Compound; Space group; Case; Functional; Remark; Substitutional energy [eV]
CuPt-ordered InAlP2; R3m; Sn substituting for In, 1 in 7; GGA-PBE; -; 1.16
MgZnO₂; P-6m2; fluorine on the oxygen site (F(O)) (next to 3 Mg and 2 Zn), 1-in-16 replacement; LDA; doubtful: it includes the strain energy of another functional's geometry; 0.66
Mg₂Zn₂S₃Se; P3m1; bromine on the selenium site (Br(Se)), ε_biaxial = +1.6%, strain plane (0001) in the ordered-cell basis, doping level 1/4; PET-OMat-S (machine-learned potential); -; 0.81
Mo₂S₂SeTe; P3m1; nitrogen on the selenium site (N(Se)) (site 1 of 2), 1-in-6 replacement; r2SCAN+rVV10; -; 1.36
TaNbC₂; P-6m2; molybdenum on the niobium site (Mo(Nb)), 1-in-9 replacement; r2SCAN+SOC; doubtful: it includes the strain energy of another functional's geometry; 0.17
Si2CGe; P63mc; P substituting for C, 1 in 8; r²SCAN; doubtful: it includes the strain energy of another functional's geometry; -0.70
2H-WSSe; P6₃mc; antimony on the selenium site (Sb(Se)), 1-in-8 replacement; MACE-MPA-0+D3(BJ) (machine-learned potential); -; 1.60
KLaTi₂O₆; P4/mmm; hafnium on the lanthanum site (Hf(La)), 1-in-4 replacement; WC; doubtful: it includes the strain energy of another functional's geometry; 3.04
WMo3Se2Te6; P3m1; As substituting for Se (next to 3 W), 1 in 6; rev-vdW-DF2; -; 1.23
SnOS; P2₁3; tantalum on the tin site (Ta(Sn)), 1-in-8 replacement; revTPSS; doubtful: it includes the strain energy of another functional's geometry; -2.59
MgZn2Te3; Imm2; Al substituting for Zn, 1 in 10; PET-OMat-S (machine-learned potential); -; 0.60
Cu₂CdSiSe₄; I-4; indium on the cadmium site (In(Cd)), 1-in-4 replacement; PBE+D3; doubtful: it includes the strain energy of another functional's geometry; 0.92
Ba₂LaSbO₆; R-3; zinc on the lanthanum site (Zn(La)), 1-in-4 replacement; GGA-PBEsol; -; 7.32
KAgGeF₆; F-43m; antimony on the germanium site (Sb(Ge)), 1-in-4 replacement; PBE+D3(BJ); doubtful: it includes the strain energy of another functional's geometry; 2.13
Sn2PtS4Se2; P3m1; As substituting for Se (next to 3 Pt), 1 in 8; PBE+D3(BJ); doubtful; 0.68
Cr₃TaCN₃; P3m1; silicon on the carbon site (Si(C)), 1-in-4 replacement; MACE-MPA-0 (machine-learned potential); -; 1.54
SrAl4; I4/mmm; Ba substituting for Sr, 1 in 5; GGA-PBE; doubtful: it includes the strain energy of another functional's geometry; -0.13
CdZn2S3; R3; N substituting for S (site 4 of 4), 1 in 12; LDA; doubtful: it includes the strain energy of another functional's geometry; 3.05
B20 CoGe; -; tin on the germanium site (Sn(Ge)), 1-in-16 replacement; GGA-PBEsol; -; 0.90
SnSi₃Ge₄; P-43m; antimony on the tin site (Sb(Sn)), 1-in-4 replacement; vdW-DF-cx; doubtful: it includes the strain energy of another functional's geometry; 0.67
Sn₂GeSi; P3m1; indium on the germanium site (In(Ge)) (site 2 of 2), 1-in-8 replacement; PET-OMAD-S (machine-learned potential); -; 0.54
Ag₄Br₃Cl; Pm-3m; lithium on the silver site (Li(Ag)) (next to 4 Br and 2 Cl), 1-in-16 replacement; GGA-PBE; doubtful; -2.46
TaNb₂CN₂; P3m1; boron on the carbon site (B(C)), 1-in-4 replacement; PET-MAD-S 1.6 (machine-learned potential); -; 1.02
CdTe; -; bismuth on the tellurium site (Bi(Te)), 1-in-16 replacement; MACE-MPA-0 (machine-learned potential); -; 1.33